Simulation summary

formula, system, functional, remark, result
monocation [Sn(H3SiO4)(H2O)3]⁺ in water solution, "seesaw, singlet, ligand bound by 1 O, protonated at O ×3; ligand, in any protonation state: silicate", ωB97M-V/SMD//B3LYP-D4 with 12 explicit outer waters, -, combined IAO charge of all outer-sphere H2O molecules 0.47 e
reaction Nb(Cp)* + H* → Nb* + CpH* on Si-terminated NbSi2(10-12), -, optB88-vdW//rev-vdW-DF2, this method puts whole depositions too far uphill; the surface itself rearranges, ΔE_r (each adsorbed species calculated separately) 2.07 eV
gaseous RhCp(CO), name: carbonyl(cyclopentadienyl)rhodium, r²SCAN-D4//ωB97X-D3(BJ), not checked against measurements; a ground state's spin is unsure, vertical ionization potential 6.89 eV; AIE 6.81 eV; vertical electron affinity 1.28 eV; EA (adiabatic) 1.65 eV
ZnSe, Au substituting for Zn, DD-RSH-CAM, -, distance between Au and its nearest neighbor Se in the +1 charge state 2.49 angstrom; displacement of Au from the lattice site in charge state +1 0.24 angstrom; distance between Au and its nearest neighbor Se in the 0 charge state 2.54 angstrom; displacement of Au from the lattice site in charge state 0 0.08 angstrom; distance between Au and its nearest neighbor Se in the -1 charge state 2.48 angstrom; displacement of Au from the lattice site in charge state -1 0.37 angstrom
amorphous SiO2 with 4.1 OH per nm², "reaction O-H* + GaMe3 → O-GaMe2* + CH4 (first ligand exchange), 1.45 nm² cell", r²SCAN+rVV10, this method missed its lab check on barriers; one patch of a glass that a learned potential made, "E(TS) − E(adsorbed reactants) 0.36 eV; ΔE‡ relative to separated reactants -0.45 eV; reverse barrier from the adsorbed products 1.35 eV; overall activation energy (maximum energy increase from any state to any later state, including desorption) 0.36 eV"
amorphous WO3 with 4.1 OH per nm² (a model of tungsten's native oxide), "reaction O-H* + Ru(dmpd)2 → O-Ru(dmpd)* + Hdmpd (Ru(dmpd)2 = bis(2,4-dimethylpentadienyl)ruthenium), 1.46 nm² cell", rev-vdW-DF2//r²SCAN+rVV10, r2SCAN+rVV10 missed its lab check on barriers; a lower path may exist; one patch of a glass that a learned potential made; the saddle may be that of another motion, "E_TS − E_IS, with the adsorbed state as initial state (IS) 0.31 eV; apparent barrier (transition state vs. separated reactants) -0.71 eV"
Cl⁺ elimination from Si(SiCl3)Cl2⁺ in vacuum to yield Si(SiCl3)Cl, -, ωB97M-V//ωB97X-D3(BJ), not checked against measurements, dissociation energy at 0 K 8.88 eV
"SiH2(NEt2)2 adsorbed on bare Ge(100), with buckled dimers (p(2×2))", "intact molecule, surface coverage 0.39 nm^-2", r²SCAN+rVV10, -, net charge of the adsorbed species by Bader partitioning 0.09 e; E_vac(after adsorption) − E_vac(before adsorption) -0.73 eV
silver replacing one aluminum atom in the outermost layer of the (110) surface of CoAl terminated by aluminum and cobalt, -, rev-vdW-DF2, this method missed its lab check on pure metals, substitution energy of Ag for Al relative to bulk Ag and bulk Al 1.95 eV; segregation energy E_seg with respect to the same type of site at a depth of 4.1 Å (negative if this site is favoured) -0.94 eV
"SiF3CH3* on the Si-terminated RhSi(011) surface (MnP structure type, axes b < a < c)", -, rev-vdW-DF2, this method missed its lab check on binding energies, "harmonic ΔG_ads at 200 °C, 10 Pa 0.81 eV; harmonic ΔG_ads at 300 °C, 10 Pa 1.03 eV; harmonic ΔG_ads at 400 °C, 10 Pa 1.25 eV"
Si0.5Ge0.5(100)-2×1 capped with one H per dimer atom, "etch step (*Si)2(*SiH)GeF + HF(g) → (*Si)(*SiH)GeF2 + *SiH (HF breaking the Ge-Si back bond), starting geometry around one Ge atom: Ge-F bond of 1.76 Å, Ge-Si bonds of 2.40, 2.41 and 2.45 Å, in a cell of 1.22 nm²", r²SCAN+rVV10, one random arrangement of the alloy, "difference in zero-point energy between the transition state and the adsorbed state (TS minus adsorbed) -0.15 eV; zero-point correction to the apparent activation barrier, measured from the separated reactants -0.07 eV; zero-point vibrational energy correction to the adsorption energy before reaction 0.08 eV; ZPE(product) − ZPE(separated reactants) 0.01 eV"
CCHCCHO adsorbed on the Ru(10-11) surface, -, rev-vdW-DF2, -, "net charge of the adsorbed species by Bader analysis -1.12 e; ΔWF on adsorption, 0.93 nm² per adsorbate -0.43 eV; highest harmonic wavenumber of the adsorbate 3001 cm-1"
a-HfO2 (6.7 OH/nm²), "trimethylaluminium adsorbed, in-plane cell area 1.19 nm²", r²SCAN+rVV10, one patch of a glass that a learned potential made, closest approach of the molecule's Al to any surface O atom 1.88 angstrom; closest approach of the molecule's C to any surface Hf atom 2.78 angstrom; relative lengthening of the molecule's most elongated Al-C bond upon adsorption 4 %; q_Bader of the adsorbed molecule 0.06 e
product complex of the gas-phase reaction MoF6 + Si(OH)(NH2)3 → Mo(OSi(NH2)3)F5 + HF, singlet; second reactant: a molecular model of a silanol on nitride; surface modeled: silicon nitride, ωB97X-D3(BJ), -, H–F separation for the bond created by the reaction 0.97 angstrom; H-F Mayer bond order (bond formed by the reaction) 0.86
formation of Co(CO)3* and CO* from Co(CO)4* on the Si-terminated (111) face of CoSi2 precoated with silicon at 16.1 at./nm², slab cell with a surface area of 1.12 nm², harmonic transition-state theory on RPBE//rev-vdW-DF2, "the barrier may be too high, as the path starts above the reactants' lowest state", "log10 of the forward rate constant in s⁻¹ at 200 °C 4.9; log10 of the forward rate constant in s⁻¹ at 300 °C 6.3; log10 of the forward rate constant in s⁻¹ at 400 °C 7.2; lg(k_rev/s⁻¹) at 300 °C, site-normalised, unit coverages 12.2; base-10 logarithm of the reactive sticking coefficient at 300 °C -7.8"
SiHF2 adsorbed on Mo(110), -, r²SCAN+rVV10//rev-vdW-DF2, the same calculation in rev-vdW-DF2 missed its lab check, "formation energy taking HF(g), SiH4(g) and H2(g) as reference states -4.44 eV"